{"formula": "Be1 Te1", "sg": "F4̄3m, no. 216", "case": "uniaxial strain ∥ [001]: +1%, transverse dimensions constant", "xc": "GGA-PBEsol", "energy relative to the unstrained cell [meV/atom]": 0.653, "uniaxial stress, positive in tension [GPa]": 0.987}
{"formula": "RuNiCuAl3", "sg": "P4mm", "xc": "GGA-PBEsol", "lowest optical phonon at the zone centre (negative if imaginary) [cm⁻¹]": 125.8, "resistivity from phonons at 300 K (in the basal plane) [μΩ cm]": 11.51, "resistivity from phonons at 300 K (along c) [μΩ cm]": 15.39, "electron-phonon coupling constant λ": 0.315, "electrons' mean free path at 300 K [nm]": 10.21}
{"formula": "V4GaGe", "sg": "P4/mmm", "case": "-2% biaxial strain in the (001) plane", "xc": "WC", "density of states within about 0.2 eV of the Fermi level [states/eV per atom]": 0.748}
{"formula": "Ni2 Si3 Ta1", "sg": "P4̄m2, no. 115", "xc": "HSE06 hybrid DFT", "lowest optical phonon at the zone centre (negative if imaginary) [cm⁻¹]": 130.1}
{"formula": "Al6 Fe1 Mn3 Ni2", "sg": "Cmmm, no. 65", "xc": "DFT-LDA", "remark": "doubtful: it includes the strain energy of another functional's geometry", "energy of mixing from MnFeAl2 and MnNiAl2 in the P4/mmm structure [meV/atom]": -5.214}
{"formula": "S1 Zn1", "sg": "P3m1, no. 156", "case": "-0.5% (101̄0) biaxial strain", "xc": "r2SCAN meta-GGA", "energy relative to the unstrained cell [meV/atom]": 0.434, "mean in-plane stress, positive in tension [GPa]": -0.714}
{"formula": "Cd6HfO8", "sg": "Fm-3m", "xc": "r2SCAN+D3(BJ)", "mean electron effective mass [m_e]": 0.20}
{"formula": "CdBeSSe", "sg": "P3m1", "xc": "GGA-PBEsol", "volume [Å³/atom]": 20.6}
{"formula": "Cd1 K2 S4 Sn1", "sg": "I4̄2m, no. 121", "case": "+1.5% (110) biaxial strain", "xc": "r2SCAN meta-GGA", "strain normal to the (110) plane [%]": -0.984}
{"formula": "Br3 Te1", "sg": "Cm, no. 8", "case": "under 2 GPa pressure", "xc": "DFT-LDA", "volume [Å³/atom]": 28.2}
{"formula": "Al1 S6 Sb2 Sc1", "sg": "R3m, no. 160", "xc": "rVV10", "remark": "doubtful", "mean electron effective mass [m_e]": 0.30}
{"formula": "wurtzite CdSe", "sg": "P6₃mc, no. 186", "case": "(101̄0)-plane biaxial strain: +1%, cell clamped out of plane", "xc": "r2SCAN0", "calculated band gap [eV]": 2.41, "observed": "unstrained CdSe (hexagonal, P63mc): band gap 1.7 eV"}
{"formula": "MoRh2Al", "sg": "P4/mmm", "xc": "HSE06 hybrid DFT", "remark": "doubtful: the average over energy may be far from the value at the Fermi level itself, and can even change the other way", "density of states within about 0.2 eV of the Fermi level [states/eV per atom]": 0.219, "mean Fermi velocity [10⁵ m/s]": 8.369}
{"formula": "Ga1 O4 Ta1", "sg": "F4̄3m, no. 216", "xc": "GGA-PBEsol", "mean electron effective mass [m_e]": 0.79}
{"formula": "Mg4ZnS5", "sg": "I-4m2", "xc": "PET-OMat-S (machine-learned potential)", "lowest optical phonon at the zone centre (negative if imaginary) [cm⁻¹]": 66.30, "mean lattice thermal conductivity at 300 K [W/(m K)]": 14.31, "lattice thermal conductivity across the c axis at 300 K [W/(m K)]": 17.18, "mean lattice thermal conductivity at 300 K with a single isotope of each element [W/(m K)]": 14.88}
{"formula": "ordered CaZnSi₀.₅Ge₀.₅", "sg": "P6̄m2, no. 187", "xc": "HSE06 hybrid DFT", "elastic constant C44 [GPa]": 39.00, "Poisson's ratio (Hill average)": 0.177, "longitudinal speed of sound in a polycrystal [km/s]": 5.380, "transverse speed of sound in a polycrystal [km/s]": 3.369, "elastic Debye temperature [K]": 396.1}